Simulation summary

## one Kr atom on free-standing monolayer h-BN with a triangular nine-atom hole (six B and three N) whose 9 rim atoms each carry one H
r²SCAN+rVV10 results
zero-point vibrational energy (ZPVE) correction at the penetration transition state, referenced to the free gas: 0.011 eV

## single H2S molecule on suspended graphene with a one-ring hexavacancy whose 6 edge carbons are substituted by oxygen
r²SCAN+rVV10 results
zero-point vibrational energy (ZPVE) correction at the penetration transition state, referenced to the free gas: 0.087 eV